Calculated properties

Within r2SCAN + SOC, YCuSnSe$_{2}$S (Cmcm) is found to have a carrier concentration n = p in the undoped material at 900 K of 4e+16 cm^-3.

Within r2SCAN + SOC, Al2SiS (I-42d) is found to have a carrier concentration n = p in the undoped material at 900 K of 2.8e+16 cm^-3.

Within HSE06 + SOC, ordered AlSb$_{0.5}$P$_{0.5}$ (I-42d) is found to have a carrier concentration n = p in the undoped material at 900 K of 1.9e+15 cm^-3.

Within HSE06 + SOC, LaBiS3 (P21/m) is found to have a carrier concentration n = p in the undoped material at 900 K of 3.3e+16 cm^-3.

Al$_{2}$MoO$_{6}$ (P4$_{2}$/mnm) was studied in r2SCAN + SOC (remark: The undoped crystal's own electrons and holes change the coefficient by 10 μV/K or more up to 10¹⁸ per cm³ at 900 K, and the second set's often at heavier doping and lower temperature too. Those values hang on the gap, and on giving electrons and holes the same relaxation time. r2SCAN usually makes a gap too narrow. HSE06 gives these bands a gap of 2.21 eV), where its carrier concentration n = p in the undoped material at 600 K equals 1e+15 cm^-3 and its carrier concentration n = p in the undoped material at 900 K equals 1e+17 cm^-3.

Within HSE06 + SOC, trirutile-type Bi$_{2}$MgO$_{6}$ is found to have a carrier concentration n = p in the undoped material at 600 K of 9e+14 cm^-3 and a carrier concentration n = p in the undoped material at 900 K of 6.3e+16 cm^-3.

W2MoTe4Se2 (P3m1) was studied in r2SCAN + SOC (remark: The undoped crystal's own electrons and holes change the coefficient by 10 μV/K or more up to 10¹⁸ per cm³ at 300 K, up to 10¹⁹ at 600 K and up to 10²⁰ at 900 K, and the second set's often at heavier doping and lower temperature too. Those values, of which some even have their sign reversed, hang on the gap, and on giving electrons and holes the same relaxation time. r2SCAN usually makes a gap too narrow. HSE06 gives these bands a gap of 0.38 eV), where its carrier concentration n = p in the undoped material at room temperature equals 3.3e+17 cm^-3, its carrier concentration n = p in the undoped material at 600 K equals 5.8e+18 cm^-3 and its carrier concentration n = p in the undoped material at 900 K equals 2e+19 cm^-3.

Within r2SCAN + SOC, β-FeP4 (C2/c) (remark: The undoped crystal's own electrons and holes change the coefficient by 10 μV/K or more up to 10¹⁸ per cm³ at 900 K, and the second set's often at heavier doping and lower temperature too. Those values hang on the gap, and on giving electrons and holes the same relaxation time. r2SCAN usually makes a gap too narrow) is found to have a carrier concentration n = p in the undoped material at 600 K of 6.8e+15 cm^-3 and a carrier concentration n = p in the undoped material at 900 K of 5.3e+17 cm^-3.

MgAuO$_{2}$ (Cmmm) was studied in HSE06 + SOC, where its carrier concentration n = p in the undoped material at room temperature equals 4.7e+16 cm^-3, its carrier concentration n = p in the undoped material at 600 K equals 4.7e+18 cm^-3 and its carrier concentration n = p in the undoped material at 900 K equals 2.7e+19 cm^-3.

Within HSE06 + SOC, kesterite Ag$_{2}$ZnSnTe$_{4}$ is found to have a carrier concentration n = p in the undoped material at 600 K of 1.4e+16 cm^-3 and a carrier concentration n = p in the undoped material at 900 K of 3.7e+17 cm^-3.

Within HSE06 + SOC, SrYAgS$_{3}$ (C2/m) is found to have a carrier concentration n = p in the undoped material at 900 K of 9.1e+14 cm^-3.

cubic GeTe was studied in HSE06 + SOC, where its carrier concentration n = p in the undoped material at room temperature equals 8.8e+15 cm^-3, its carrier concentration n = p in the undoped material at 600 K equals 1.1e+18 cm^-3 and its carrier concentration n = p in the undoped material at 900 K equals 9.8e+18 cm^-3.

Within HSE06 + SOC, Ga$_{5}$P$_{3}$Se$_{3}$ (Pmm2) is found to have a carrier concentration n = p in the undoped material at 900 K of 2.9e+15 cm^-3.

Within HSE06 + SOC, AgCdInSe$_{3}$ (Cm) is found to have a carrier concentration n = p in the undoped material at 600 K of 1.7e+16 cm^-3 and a carrier concentration n = p in the undoped material at 900 K of 3.2e+17 cm^-3.

Within r2SCAN + SOC, Ca4SbAsO (I4mm) is found to have a carrier concentration n = p in the undoped material at 900 K of 7.9e+15 cm^-3.

Within r2SCAN + SOC, CuInHfS$_{4}$ (Imma) (remark: The undoped crystal's own electrons and holes change the coefficient by 10 μV/K or more up to 10¹⁸ per cm³ at 600 K and up to 10¹⁹ at 900 K, and the second set's often at heavier doping and lower temperature too. Those values, of which some even have their sign reversed, hang on the gap, and on giving electrons and holes the same relaxation time. r2SCAN usually makes a gap too narrow. HSE06 gives these bands a gap of 1.29 eV) is found to have a carrier concentration n = p in the undoped material at room temperature of 3.8e+14 cm^-3, a carrier concentration n = p in the undoped material at 600 K of 3.2e+17 cm^-3 and a carrier concentration n = p in the undoped material at 900 K of 4.4e+18 cm^-3.

Within HSE06 + SOC, ZnIn$_{3}$AsTe$_{4}$ (P1) is found to have a carrier concentration n = p in the undoped material at 600 K of 9.2e+13 cm^-3 and a carrier concentration n = p in the undoped material at 900 K of 9.8e+15 cm^-3.

BaCu$_{2}$GeSeS$_{3}$ (P1) was studied in HSE06 + SOC, where its carrier concentration n = p in the undoped material at 900 K equals 1.9e+15 cm^-3.

Within r2SCAN + SOC, Ag2Se (Pnma) (remark: The undoped crystal's own electrons and holes change the coefficient by 10 μV/K or more up to 10¹⁹ per cm³ at 300 K, up to 10²⁰ at 600 K and up to 10²⁰ at 900 K, and the second set's often at heavier doping and lower temperature too. Those values hang on the gap, and on giving electrons and holes the same relaxation time. r2SCAN usually makes a gap too narrow. HSE06 gives these bands a gap of 0.28 eV) is found to have a carrier concentration n = p in the undoped material at room temperature of 6.6e+18 cm^-3, a carrier concentration n = p in the undoped material at 600 K of 3.4e+19 cm^-3 and a carrier concentration n = p in the undoped material at 900 K of 7.4e+19 cm^-3.

Within HSE06 + SOC, BaAgInSe3 (P21/m) is found to have a carrier concentration n = p in the undoped material at 900 K of 1.3e+16 cm^-3.

Within HSE06 + SOC, rocksalt CaPo is found to have a carrier concentration n = p in the undoped material at 600 K of 3.2e+14 cm^-3 and a carrier concentration n = p in the undoped material at 900 K of 3e+16 cm^-3.

Within r2SCAN + SOC, ThCN (C2/m) is found to have a carrier concentration n = p in the undoped material at 900 K of 3.3e+16 cm^-3.

Within r2SCAN + SOC, Cu2HgSiS4 (I-42m) (remark: The undoped crystal's own electrons and holes change the coefficient by 10 μV/K or more up to 10¹⁸ per cm³ at 600 K and up to 10¹⁹ at 900 K, and the second set's often at heavier doping and lower temperature too. Those values, of which some even have their sign reversed, hang on the gap, and on giving electrons and holes the same relaxation time. r2SCAN usually makes a gap too narrow. HSE06 gives these bands a gap of 1.56 eV) is found to have a carrier concentration n = p in the undoped material at 600 K of 7.2e+16 cm^-3 and a carrier concentration n = p in the undoped material at 900 K of 1.5e+18 cm^-3.

Zn2SnSiAs4 (I-4) was studied in HSE06 + SOC, where its carrier concentration n = p in the undoped material at 900 K equals 6.9e+15 cm^-3.

4H-SnS$_{2}$ was studied in r2SCAN + SOC, where its carrier concentration n = p in the undoped material at 900 K equals 1.8e+16 cm^-3.

ordered Hg$_{0.5}$Zn$_{0.5}$S (Cm) was studied in r2SCAN + SOC (remark: The undoped crystal's own electrons and holes change the coefficient by 10 μV/K or more up to 10¹⁸ per cm³ at 900 K, and the second set's often at heavier doping and lower temperature too. Those values hang on the gap, and on giving electrons and holes the same relaxation time. r2SCAN usually makes a gap too narrow. HSE06 gives these bands a gap of 1.52 eV), where its carrier concentration n = p in the undoped material at 600 K equals 3e+15 cm^-3 and its carrier concentration n = p in the undoped material at 900 K equals 1.2e+17 cm^-3.

Sr3Ga2As4 (C2/c) was studied in HSE06 + SOC, where its carrier concentration n = p in the undoped material at 900 K equals 1.5e+16 cm^-3.

ordered CaTe$_{0.5}$Se$_{0.25}$S$_{0.25}$ (P2/m) was studied in HSE06 + SOC, where its carrier concentration n = p in the undoped material at 900 K equals 2.8e+14 cm^-3.

Ag$_{2}$SnTe$_{2}$S (Cmc2$_{1}$) was studied in r2SCAN + SOC (remark: The undoped crystal's own electrons and holes change the coefficient by 10 μV/K or more up to 10¹⁹ per cm³ at 300 K, up to 10²⁰ at 600 K and up to 10²⁰ at 900 K, and the second set's often at heavier doping and lower temperature too. Those values, of which some even have their sign reversed, hang on the gap, and on giving electrons and holes the same relaxation time. r2SCAN usually makes a gap too narrow. HSE06 gives these bands a gap of 0.52 eV), where its carrier concentration n = p in the undoped material at room temperature equals 3.9e+17 cm^-3, its carrier concentration n = p in the undoped material at 600 K equals 4.4e+18 cm^-3 and its carrier concentration n = p in the undoped material at 900 K equals 1.9e+19 cm^-3.

La$_{2}$HfN$_{2}$S$_{2}$ (I4/mmm) was studied in r2SCAN + SOC (remark: The undoped crystal's own electrons and holes change the coefficient by 10 μV/K or more up to 10¹⁸ per cm³ at 900 K, and the second set's often at heavier doping and lower temperature too. Those values hang on the gap, and on giving electrons and holes the same relaxation time. r2SCAN usually makes a gap too narrow. HSE06 gives these bands a gap of 1.62 eV), where its carrier concentration n = p in the undoped material at 600 K equals 2.2e+15 cm^-3 and its carrier concentration n = p in the undoped material at 900 K equals 1.3e+17 cm^-3.

Within r2SCAN + SOC, YMgAl (P-62m) (remark: The undoped crystal's own electrons and holes change the coefficient by 10 μV/K or more up to 10²¹ per cm³ at 300 K, up to 10²¹ at 600 K and up to 10²¹ at 900 K, and the second set's often at heavier doping and lower temperature too. Those values, of which some even have their sign reversed, hang on the overlap, and on giving electrons and holes the same relaxation time. r2SCAN can close a real gap. HSE06 gives these bands no gap) is found to have a carrier concentration n = p in the undoped material at room temperature of 4.1e+20 cm^-3, a carrier concentration n = p in the undoped material at 600 K of 4.8e+20 cm^-3 and a carrier concentration n = p in the undoped material at 900 K of 6.1e+20 cm^-3.

Within HSE06 + SOC, ordered BaZr$_{0.5}$Ti$_{0.5}$S$_{3}$ (R-3m) is found to have a carrier concentration n = p in the undoped material at 600 K of 5.8e+16 cm^-3 and a carrier concentration n = p in the undoped material at 900 K of 1.1e+18 cm^-3.